1. monoclinic F12 Hg2 Rb5 (space group C2/m, monoclinic): r2SCAN meta-GGA theoretical band-gap energy 0.00 eV
2. trigonal ordered Rb1.5Na0.5WO4 (space group P-3m1, trigonal): GW (G₀W₀@r²SCAN) theoretical band-gap energy 7.65 eV
3. orthorhombic Ga2 La1 Ni1 (space group Cmmm, orthorhombic): r2SCAN meta-GGA theoretical band-gap energy 0.00 eV
4. monoclinic ordered NaInTe0.5S1.5 (space group C2, monoclinic): HSE06 hybrid DFT theoretical band-gap energy 2.73 eV
5. double perovskite Sr2LuReO6: HSE06 hybrid DFT theoretical band-gap energy 1.41 eV
6. monoclinic B1 Ge1 Ir3 (space group P21/m, monoclinic): r2SCAN meta-GGA theoretical band-gap energy 0.00 eV
7. monoclinic Ba2 Ca1 N6 Tc2 (space group C2/m, monoclinic): r2SCAN meta-GGA theoretical band-gap energy 1.82 eV
8. hexagonal Al2 Bi2 Cl8 Cu2 S3 (space group P63/m, hexagonal): HSE06 hybrid DFT theoretical band-gap energy 2.27 eV
9. hexagonal Al12 La1 O19 (space group P63mc, hexagonal): HSE06 hybrid DFT theoretical band-gap energy 0.00 eV
10. CsNaV2Cl8 (space group R-3): HSE06 hybrid DFT theoretical band-gap energy 3.54 eV
11. GeO2 (space group C2/c): r2SCAN meta-GGA theoretical band-gap energy 4.33 eV [experiment: GeO2 (rutile, P42/mnm): band gap = 4.68 eV]
12. monoclinic I1 O6 Pb2 Rb1 (space group P21/c, monoclinic): HSE06 hybrid DFT theoretical band-gap energy 3.78 eV
13. monoclinic C1 Se1 Y4 (space group P2/m, monoclinic): r2SCAN meta-GGA theoretical band-gap energy 0.00 eV
14. tetragonal Ba1 Cu2 P2 (space group I4/mmm, tetragonal): r2SCAN meta-GGA theoretical band-gap energy 0.00 eV
15. trigonal Eu2 H2 O3 (space group P-3m1, trigonal): HSE06 hybrid DFT theoretical band-gap energy 1.29 eV
16. tetragonal Pt12 Sn3 W1 (space group P4/mmm, tetragonal): r2SCAN meta-GGA theoretical band-gap energy 0.00 eV
17. monoclinic B1 Ba1 Ca1 F1 O3 (space group Cm, monoclinic): HSE06 hybrid DFT theoretical band-gap energy 5.64 eV
18. Ca3DyBi3 (space group Cc): HSE06 hybrid DFT (remark: 4f levels left out) theoretical band-gap energy 0.81 eV
19. ZnIn2Sn (space group P4/mmm): HSE06 hybrid DFT theoretical band-gap energy 0.00 eV
20. trigonal K3 O8 P2 Y1 (space group P-3m1, trigonal): r2SCAN meta-GGA theoretical band-gap energy 5.73 eV
21. monoclinic Cl8 Cs1 Tl2 W1 (space group P2/m, monoclinic): HSE06 hybrid DFT theoretical band-gap energy 1.26 eV
22. orthorhombic Pd3 Pt2 Sr8 (space group Cmmm, orthorhombic): r2SCAN meta-GGA theoretical band-gap energy 0.00 eV
23. tetragonal Ca7 Pd4 Sn13 (space group P4/m, tetragonal): r2SCAN meta-GGA theoretical band-gap energy 0.00 eV
24. tetragonal Ca1 Eu1 Pb2 (space group P4/mmm, tetragonal): r2SCAN meta-GGA theoretical band-gap energy 0.00 eV